Computed values

| crystal | symmetry | case | observed | functional | result |
|---|---|---|---|---|---|
| Ag₃BiCl₆ | R-3, rhombohedral | - | - | r2SCAN+rVV10 | density 4.87 g/cm3; energy relative to the most stable decomposition products 18 meV/atom; atomisation energy per atom 2.87 eV/atom |
| TaOs₃ | Pm-3m, cubic | - | - | DFT-PBE | density 20.57 g/cm3; energy relative to the most stable decomposition products 4 meV/atom; atomisation energy per atom 8.47 eV/atom; DOS at the Fermi level 1.07 per eV per atom |
| Y₂Pt₃Si₂ | Pbam, orthorhombic | - | - | DFT (r2SCAN) | density 11.00 g/cm3; energy relative to the most stable decomposition products -32 meV/atom; atomisation energy per atom 6.24 eV/atom; DOS at the Fermi level 0.23 per eV per atom |
| Be4SiN4 | P-43m | - | - | DFT (r2SCAN) | density 3.06 g/cm3; energy relative to the most stable decomposition products 129 meV/atom; atomisation energy per atom 5.51 eV/atom |
| Ba₂TaBN₄ | I-4, tetragonal | - | - | DFT (r2SCAN) | density 7.12 g/cm3; energy relative to the most stable decomposition products 292 meV/atom; atomisation energy per atom 5.71 eV/atom |
| CaSn | Pm-3m | - | - | DFT-PBE | density 4.55 g/cm3; energy relative to the most stable decomposition products 68 meV/atom; atomisation energy per atom 3.12 eV/atom; DOS at the Fermi level 0.49 per eV per atom |
| CuMnP₂Se₆ | C2, monoclinic | - | - | r2SCAN+rVV10 | density 4.81 g/cm3; energy relative to the most stable decomposition products 3 meV/atom; atomisation energy per atom 3.40 eV/atom; DOS at the Fermi level 0.34 per eV per atom |
| KTiS₂ | R-3m, rhombohedral | - | - | DFT (r2SCAN) | density 2.99 g/cm3; atomisation energy per atom 4.45 eV/atom; DOS at the Fermi level 0.29 per eV per atom |
| Li₂In₃ | P4/m, tetragonal | - | - | DFT (r2SCAN) | density 5.62 g/cm3; atomisation energy per atom 2.35 eV/atom; DOS at the Fermi level 0.30 per eV per atom |
| FeB-type HfB | Pnma | - | density 12.19 g/cm³ (orthorhombic) | DFT-PBE | density 12.07 g/cm3; energy relative to the most stable decomposition products 31 meV/atom; atomisation energy per atom 7.05 eV/atom; DOS at the Fermi level 0.42 per eV per atom |
| CsCuSe | P63/mmc | - | - | optB86b-vdW | density 5.43 g/cm3; energy relative to the most stable decomposition products 34 meV/atom |
| Cs4Au3F13 | C2/m | - | - | DFT (r2SCAN) | density 5.65 g/cm3; energy relative to the most stable decomposition products 29 meV/atom; atomisation energy per atom 3.25 eV/atom |
| MnS2 | Pnnm | - | MnS2 (hauerite, Pa-3): density 3.5 g/cm³ | r2SCAN+rVV10 | density 3.56 g/cm3; energy relative to the most stable decomposition products 91 meV/atom; atomisation energy per atom 3.91 eV/atom |
| KBaRh4As4 | Cmmm | - | - | DFT (r2SCAN) | density 6.92 g/cm3; energy relative to the most stable decomposition products -2 meV/atom; atomisation energy per atom 4.44 eV/atom; DOS at the Fermi level 0.44 per eV per atom |
| gamma-Sn₃N₄ | - | - | density 7.42 g/cm³ (γ, spinel) | DFT-PBE | density 7.18 g/cm3; atomisation energy per atom 4.12 eV/atom |
| Bi₃O₄Cl | C2/c, monoclinic | - | - | DFT (r2SCAN) | density 7.90 g/cm3; energy relative to the most stable decomposition products -3 meV/atom; atomisation energy per atom 3.79 eV/atom |
| KTl₂MnCl₅ | P4/mmm, tetragonal | - | - | r2SCAN+rVV10 | density 4.35 g/cm3; energy relative to the most stable decomposition products 32 meV/atom; atomisation energy per atom 3.33 eV/atom |
| half-Heusler TiPdSn | F-43m, cubic | - | - | r2SCAN+rVV10 | density 7.80 g/cm3; energy relative to the most stable decomposition products -83 meV/atom; atomisation energy per atom 4.92 eV/atom |
| Li2FeN2 | Ibam | no spin | - | r2SCAN+rVV10 | density 3.43 g/cm3; atomisation energy per atom 3.91 eV/atom; DOS at the Fermi level 0.611 per eV per atom |
| NaRhHg₃ | Pm-3m, cubic | - | - | DFT (r2SCAN) | density 8.60 g/cm3; energy relative to the most stable decomposition products 124 meV/atom; atomisation energy per atom 1.64 eV/atom; DOS at the Fermi level 0.30 per eV per atom |
| LaBe2H7 | Cm | - | - | DFT (r2SCAN) | density 3.14 g/cm3; atomisation energy per atom 3.12 eV/atom |
| Cs₂AgSbF₆ | P4/nmm, tetragonal | spin-restricted | - | r2SCAN+rVV10 | density 5.12 g/cm3; atomisation energy per atom 3.76 eV/atom |
| Na2YbHfF8 | I-4 | - | - | DFT (r2SCAN) | density 5.75 g/cm3; energy relative to the most stable decomposition products 19 meV/atom; atomisation energy per atom 5.20 eV/atom |
| ZrPtH | Cmcm, orthorhombic | - | - | DFT (r2SCAN) | density 12.15 g/cm3; energy relative to the most stable decomposition products 113 meV/atom; atomisation energy per atom 5.37 eV/atom; DOS at the Fermi level 0.39 per eV per atom |
| TaRuOs | Pnma, orthorhombic | - | - | DFT-PBE | density 16.95 g/cm3; atomisation energy per atom 7.98 eV/atom; DOS at the Fermi level 0.71 per eV per atom |
| BaMg3Se4 | P63/mmc | - | - | DFT-PBE | density 4.51 g/cm3; energy relative to the most stable decomposition products 97 meV/atom; atomisation energy per atom 3.48 eV/atom |
| Mg3Be4Ti2N6 | I4/mmm | - | - | DFT (r2SCAN) | density 3.16 g/cm3; energy relative to the most stable decomposition products 276 meV/atom; atomisation energy per atom 4.95 eV/atom; DOS at the Fermi level 0.08 per eV per atom |
| RbAgHfTe₃ | P2₁/m, monoclinic | - | - | DFT-PBE | density 6.23 g/cm3; energy relative to the most stable decomposition products -34 meV/atom; atomisation energy per atom 3.60 eV/atom |
| BaSb₂O₆ | P-31m, trigonal | - | - | DFT (r2SCAN) | density 5.56 g/cm3; energy relative to the most stable decomposition products -155 meV/atom; atomisation energy per atom 4.76 eV/atom |
| ScZr₃Cl₄ | C2/m, monoclinic | - | - | r2SCAN+D4 | density 4.16 g/cm3; DOS at the Fermi level 0.087 per eV per atom |
| Li₄SnS₄ | I-4, tetragonal | - | Li4SnS4 (orthorhombic, Pnma): density 2.6 g/cm³ (100 K, X-ray density) | DFT (r2SCAN) | density 2.38 g/cm3; energy relative to the most stable decomposition products 44 meV/atom; atomisation energy per atom 3.54 eV/atom |
| TmWIr₈ | P4/m, tetragonal | - | - | DFT (r2SCAN) | density 20.71 g/cm3; DOS at the Fermi level 0.669 per eV per atom |